formula & symmetry & functional & remark & hole mass (harmonic mean over directions) [m_e] \\
\hline
Be$_2$Zn$_3$Se$_4$Te & Imm2 & DFT-PBEsol & doubtful & 0.310 \\